First-principles data

We ran HSE06 hybrid DFT on double perovskite Ba2NiMoO6 and found that its formation energy is -2.4 eV atom⁻¹. We ran r2SCAN meta-GGA on Sr3Ni2O6 (space group I4/mmm) and found that its formation energy is -2.2 eV atom⁻¹. We ran HSE06+D3 on ZrGeO3 (space group R-3) and found that its formation energy is -2.4 eV atom⁻¹. We ran r2SCAN meta-GGA on Mn3CoGe4 (space group R3) and found that its formation energy is 0.0 eV atom⁻¹. When Y2Co3P4 (space group P-4m2) is calculated with r2SCAN meta-GGA, the formation energy is -1.0 eV atom⁻¹. When Zr6Os7Ga16 (space group Fm-3m) is calculated with r2SCAN meta-GGA, the formation energy is -0.4 eV atom⁻¹. When SrCa3Ru4O12 (space group Pm) is calculated with r2SCAN meta-GGA, the formation energy is -2.1 eV atom⁻¹. When Ti3GeO8 (space group C222) is calculated with r2SCAN meta-GGA, the formation energy is -2.9 eV atom⁻¹.